{"formula": "the aqueous equilibrium H3PO2 ⇌ H2PO2⁻ + H⁺", "case": "ligand, in any protonation state: hypophosphite", "xc": "ωB97M-V/SMD//B3LYP-D4 with 12 explicit outer waters plus a DLPNO-CCSD(T) correction found without them", "remark": "the method's mean absolute error on like measurements is 1.0 log units", "dissociation constant (pKa, 25 °C)": 2.4}